Computed values

[r2SCAN] BaPd3Si (Imma): colour CIELAB (L*) = 77, colour CIELAB (a*) = -1, colour CIELAB (b*) = -1, colour CIELAB (C*) = 2
[r2SCAN] Sr2Zn7Si (P-4m2): colour CIELAB (L*) = 84, colour CIELAB (a*) = -4, colour CIELAB (b*) = 11, colour CIELAB (C*) = 12
[r2SCAN] LaMg6Zn4 (P-6m2): colour CIELAB (L*) = 85, colour CIELAB (a*) = 1, colour CIELAB (b*) = 1, colour CIELAB (C*) = 1
[r2SCAN] CaMg3Ga (P2_1/m): colour CIELAB (L*) = 86, colour CIELAB (a*) = -1, colour CIELAB (b*) = -1, colour CIELAB (C*) = 2
[r2SCAN+rVV10] NbNi2TeSe (Pnma): colour CIELAB (L*) = 74, colour CIELAB (a*) = 4, colour CIELAB (b*) = 0.00, colour CIELAB (C*) = 4
[r2SCAN+rVV10] LaSe3 (Cmcm): colour CIELAB (L*) = 83, colour CIELAB (a*) = -4, colour CIELAB (b*) = 26, colour CIELAB (C*) = 26
[r2SCAN] WRh9Ga2 (P4/mmm): colour CIELAB (L*) = 85, colour CIELAB (a*) = -1, colour CIELAB (b*) = 0.00, colour CIELAB (C*) = 1
[r2SCAN] NbPdAl2 (P4/mmm): colour CIELAB (L*) = 78, colour CIELAB (a*) = 4, colour CIELAB (b*) = 0.00, colour CIELAB (C*) = 4
[r2SCAN] NbCrMnGa (F-43m): colour CIELAB (L*) = 80, colour CIELAB (a*) = -1, colour CIELAB (b*) = -2, colour CIELAB (C*) = 2
[r2SCAN] Ba2CaGa2 (R-3m): colour CIELAB (L*) = 76, colour CIELAB (a*) = -5, colour CIELAB (b*) = -1, colour CIELAB (C*) = 6
[r2SCAN+rVV10] La4Sb2PSe (P2/m): colour CIELAB (L*) = 63, colour CIELAB (a*) = 0.00, colour CIELAB (b*) = -4, colour CIELAB (C*) = 4
[r2SCAN+rVV10] Y8ZnTe4S3 (R-3m): colour CIELAB (L*) = 64, colour CIELAB (a*) = 2, colour CIELAB (b*) = 10, colour CIELAB (C*) = 10
[r2SCAN] YZr2NiCu2Al3 (Amm2): colour CIELAB (L*) = 77, colour CIELAB (a*) = 1, colour CIELAB (b*) = 0.00, colour CIELAB (C*) = 1
[r2SCAN] Pa9O2N14 (P-3): colour CIELAB (L*) = 64, colour CIELAB (a*) = -1, colour CIELAB (b*) = -7, colour CIELAB (C*) = 8
[r2SCAN] WMo2 (P-3m1): colour CIELAB (L*) = 81, colour CIELAB (a*) = 1, colour CIELAB (b*) = 0.00, colour CIELAB (C*) = 1
[r2SCAN] Ti2VPt (P4_2/mmc): colour CIELAB (L*) = 84, colour CIELAB (a*) = 1, colour CIELAB (b*) = 6, colour CIELAB (C*) = 6
[r2SCAN] CaCuN (P4/mmm): colour CIELAB (L*) = 61, colour CIELAB (a*) = 1, colour CIELAB (b*) = 2, colour CIELAB (C*) = 3
[r2SCAN] Mo2Rh (I4/mmm): colour CIELAB (L*) = 85, colour CIELAB (a*) = -2, colour CIELAB (b*) = 2, colour CIELAB (C*) = 3
[r2SCAN] Rh2Al5 (P6_3/mmc): colour CIELAB (L*) = 76, colour CIELAB (a*) = 3, colour CIELAB (b*) = -1, colour CIELAB (C*) = 3
[r2SCAN] NaLaPd2In4 (Amm2): colour CIELAB (L*) = 78, colour CIELAB (a*) = 0.00, colour CIELAB (b*) = -1, colour CIELAB (C*) = 1
[r2SCAN] Au3Sn4As (Cmmm): colour CIELAB (L*) = 93, colour CIELAB (a*) = 0.00, colour CIELAB (b*) = 0.00, colour CIELAB (C*) = 0.00
[r2SCAN] Ba2Ag2Au (Amm2): colour CIELAB (L*) = 78, colour CIELAB (a*) = 4, colour CIELAB (b*) = 10, colour CIELAB (C*) = 10
[r2SCAN] BaAgGa11 (C2/m): colour CIELAB (L*) = 92, colour CIELAB (a*) = 0.00, colour CIELAB (b*) = -1, colour CIELAB (C*) = 1
[r2SCAN] La2Nb2O5Se2 (I4/mmm): colour CIELAB (L*) = 42, colour CIELAB (a*) = -3, colour CIELAB (b*) = -12, colour CIELAB (C*) = 12
[r2SCAN+U] 4H-BaCrO3 (P6_3/mmc): colour CIELAB (L*) = 42, colour CIELAB (a*) = 2, colour CIELAB (b*) = -6, colour CIELAB (C*) = 7
[r2SCAN] Fe6CoGe (P4/mmm): colour CIELAB (L*) = 79, colour CIELAB (a*) = 0.00, colour CIELAB (b*) = 3, colour CIELAB (C*) = 3
[r2SCAN] Nb5Se2S2 (C2/m): colour CIELAB (L*) = 77, colour CIELAB (a*) = 2, colour CIELAB (b*) = 2, colour CIELAB (C*) = 3
[r2SCAN] Mg2NbPd8 (C2/m): colour CIELAB (L*) = 84, colour CIELAB (a*) = -2, colour CIELAB (b*) = 0.00, colour CIELAB (C*) = 2
[r2SCAN] Nb2PdPt (Cmmm): colour CIELAB (L*) = 83, colour CIELAB (a*) = -1, colour CIELAB (b*) = 10, colour CIELAB (C*) = 10
[r2SCAN] CaPdAgIn (F-43m): colour CIELAB (L*) = 90, colour CIELAB (a*) = -1, colour CIELAB (b*) = 25, colour CIELAB (C*) = 25
[r2SCAN] Ta3W13 (Amm2): colour CIELAB (L*) = 79, colour CIELAB (a*) = 1, colour CIELAB (b*) = 3, colour CIELAB (C*) = 3
[r2SCAN] Nb4C3P (P6_3/mmc): colour CIELAB (L*) = 83, colour CIELAB (a*) = -1, colour CIELAB (b*) = 10, colour CIELAB (C*) = 10